Calculated properties

## AlAg₇ (space group Fmmm, orthorhombic), shear strain of +3% between the [010] and [100] directions
EAM (force field) results
total energy per atom referenced to zero strain: 2.146 meV per atom
shear stress τ: 1.350 GPa

## As₂SSe₂ (space group R3̄m, rhombohedral)
HSE06+D3(BJ) results
theoretical band gap E_g: 0.68 eV
observed: As2SSe2 (amorphous): optical gap 1.94 eV

## TaNb2N3 (space group R32)
PET-MAD-S 1.6 (machine-learned potential) results
mean atomic volume: 10.9 Å³ per atom

## ZnBaSi (space group P6₃/mmc, hexagonal), +2.4% equibiaxial strain in (101̄0)
PBEsol results
mean density of states in a window of roughly ±0.2 eV centred on E_F: 0.378 states/eV per atom
total energy per atom referenced to zero strain: 8.758 meV per atom
average in-plane stress (tensile positive): 2.222 GPa

## NiErO₂ (space group R3̄m, rhombohedral)
MACE-MPA-0 (machine-learned potential) results
remark: not the ground state
mean atomic volume: 15.9 Å³ per atom

## CoRu₃V₄ (space group P4/mmm, tetragonal)
SevenNet-0 (machine-learned potential) results
lowest zone-center optical phonon frequency (negative if imaginary): 55.68 cm-1

## In₄Sb₂Se₉ (space group Cm, monoclinic)
rev-vdW-DF2 results
mean atomic volume: 26.2 Å³ per atom

## ZrHfSr₂P₄ (space group Imma, orthorhombic)
MACE-MPA-0 (machine-learned potential) results
S-wave velocity of the polycrystalline material: 3.074 km s⁻¹
elastic-constant Debye temperature T_D: 357.1 K